DFT results

Within r²SCAN ΔSCF, an O atom (neighbours Ga at 1.91 Å (which has 4 O), Zn at 1.97 Å (4 O), Zn at 2.03 Å (4 O), Zn at 2.03 Å (4 O)) in amorphous Ga-Zn oxide (Ga:Zn = 1:5) (defect-free, quenched sample 1) (remark: not checked against measurements; a learned potential made the glass) is found to have a XPS chemical shift ΔE_b of the O 1s level relative to its mean in the defect-free film of 0.30 eV.
Within HSE06 ΔSCF on r²SCAN geometries, an O atom (neighbours Zn at 1.84 Å (which has 3 O), Zn at 1.97 Å (5 O), In at 2.08 Å (5 O); 2.98 Å from the defect) at an O vacancy holding one H (charge +1; as H on metal; the missing O was bonded to 2 In, 1 Ga and 1 Zn; nearest metals Ga at 1.7 Å, In at 2.4 Å, Zn at 2.6 Å, In at 2.8 Å and Zn at 3.2 Å) in InGaZnO4 (amorphous) (remark: not checked against measurements; a learned potential made the glass; without the cell's charged background, about 0.2 eV higher per unit of positive charge) is found to have a XPS chemical shift ΔE_b of the O 1s level relative to its mean in the defect-free film of -0.41 eV.
An added O atom (bonded to 2 Hf at 1.88 to 1.95 Å with an angle of 137°; 4.3 Å into the amorphous HfO2 from the electrode's outer plane) at interstitial O (4.3 Å into the amorphous HfO2 from the electrode's outer plane) in a stack of amorphous HfO2 between TiN(001) electrodes with 5.2 more O per nm² was studied in LAK ΔSCF on r²SCAN geometries (remark: atoms' shifts narrowly missed their lab check; one small model of the interface; the stack has a lower, rebuilt form; includes a wider rearrangement of the stack; atoms move off their sites; the shift's zero is unsure by a few tenths of an eV), where its O 1s core-level shift relative to the mean binding energy 3 to 5.5 Å from the metal in defect-free amorphous HfO2 equals -0.48 eV.
Within PBEsol ΔSCF on r²SCAN geometries, F at an interstitial site in α-quartz SiO2 (charge -1, atom: O with 2 Si at 1.58 to 1.73 Å, 3.4 Å from the defect) (remark: such values missed their lab check) is found to have an O 1s core-level shift relative to the perfect crystal of -2.20 eV.
Within HSE06 ΔSCF on r²SCAN geometries, a Ge substitutional on Hf in ordered Hf0.5Zr0.5O2 (Pc) (polar orthorhombic phase, Hf and Zr in alternate (001) planes, charge -2, atom: O with 2 Zr at 2.06 to 2.18 Å, 1 Hf at 2.07 Å and 1 Ge at 2.66 Å, 2.7 Å from the defect) (remark: such values missed their lab check) is found to have an O 1s core-level shift relative to the same site in the perfect crystal of -1.05 eV and a ΔE_B(O 1s) relative to the perfect-crystal O site average of -0.80 eV.
Within HSE06 ΔSCF, an O atom (bonded to 2 Si at 1.62 to 1.67 Å with an angle of 144°; 3.0 Å from the defect's centre; 1.0 Å into the amorphous SiO2 from the Si/SiO2 interface at the channel's upper face) at a Si dangling bond (backed by three Si) (charge 0; spin moment 1 μB; 0.8 Å into the Si from the Si/SiO2 interface at the channel's upper face) in a stack of HfO2/SiO2 on Si(001) (model 2) (remark: atoms' shifts narrowly missed their lab check; one small model of the interface; the mean of any spin-split line) is found to have an O 1s binding energy shift with respect to the average peak position within the amorphous SiO2 on top of the channel without the defect of -0.95 eV.
Within PBEsol ΔSCF on r²SCAN geometries, a vacancy–Mg defect pair (V_O–Mg_Al) in corundum (Al2O3) (charge +1, atom: O with 3 Al at 1.80 to 1.95 Å and 1 Mg at 1.91 Å, 1.9 Å from the defect) (remark: such values missed their lab check) is found to have an O 1s core-level shift relative to the perfect crystal of -0.15 eV.
Within PBEsol ΔSCF on HSE06 geometries, an O atom (bonded to 1 H at 0.98 Å and 1 Si at 1.61 Å with an angle of 109°; bonded to the added H; 1.3 Å into the amorphous SiO2 from the interface) at interstitial H (charge -1; 0.6 Å into the amorphous SiO2 from the interface) in a stack of SiO2 on 4H-SiC(1-100) (remark: atoms' shifts narrowly missed their lab check; one small model of the interface; the H stays a proton, with its electrons on the stack's own atoms) is found to have an O 1s chemical shift from the average binding energy in the bulk-like region of the amorphous SiO2 in the absence of the defect of -1.78 eV, an initial-state part of ΔE_B(O 1s) w.r.t. the mean E_B of interior sites in amorphous SiO2 with the defect absent of -1.30 eV and an O 1s binding energy shift arising from final-state effects, relative to the average line inside the amorphous SiO2 in the absence of the defect of -0.48 eV.
Within HSE06 ΔSCF on r²SCAN geometries, an O atom (of a hydroxyl; neighbours In at 2.13 Å (which has 6 O), In at 2.17 Å (6 O); H at 0.980 Å; 0.98 Å from the defect) at interstitial H (charge +1; as a hydroxyl; nearest metals Ga at 2.4 Å, In at 2.5 Å, Ga at 2.6 Å, In at 2.7 Å and Ga at 2.8 Å) in non-crystalline In-Ga oxide of metal composition In:Ga = 1:2 (remark: a learned potential made the glass; without the cell's charged background, about 0.2 eV higher per unit of positive charge) is found to have a XPS chemical shift ΔE_b of the O 1s level relative to its mean in the defect-free film of 0.61 eV.
Within HSE06 ΔSCF, an O atom (bonded to 1 H at 0.98 Å, 1 Al at 1.92 Å and 1 Zn at 2.07 Å; bonded to the added H; 0.1 Å into the amorphous InGaZn4O7 from the interface) at C on O's site with added H (charge +4; spin moment 1 μB; 1.6 Å into the amorphous InGaZn4O7 from the interface) in a stack of a-Al2O3-coated a-InGaZn4O7 (remark: atoms' shifts narrowly missed their lab check; one small model of the interface; the mean of any spin-split line; includes a wider rearrangement of the stack; a lower structure may be missing) is found to have a defect-induced shift in the O 1s binding energy of the same atom of 2.28 eV.
Within PBEsol ΔSCF on HSE06 geometries, an O atom (bonded to 2 Si at 1.62 to 1.69 Å and 1 Hf at 2.40 Å; 2.5 Å from the defect's centre; 0.8 Å into the amorphous SiO2 from the interface) at an O vacancy with added F (charge +1; 0.1 Å into the amorphous HfO2 from the interface) in a stack of a-HfO2-coated a-SiO2 (remark: atoms' shifts narrowly missed their lab check; one small model of the interface) is found to have a defect-induced shift in the O 1s binding energy of the same atom of 0.68 eV, an O 1s initial-state shift referenced to the same atom without the defect of 0.60 eV and a final-state term of ΔE_B(O 1s) relative to the same atom in the defect-free model of 0.08 eV.
Within PBEsol ΔSCF on r²SCAN geometries, an As substitutional on O in monoclinic Ga2O3 (charge +1, on the O site with 3 Ga at 1.84 to 1.94 Å, atom: O with 1 As at 1.94 Å and 3 Ga at 1.97 to 2.23 Å, 1.9 Å from the defect) (remark: such values missed their lab check) is found to have an O 1s core-level shift relative to the same site in the perfect crystal of 1.64 eV and a ΔE_B(O 1s) relative to the perfect-crystal O site average of 1.75 eV.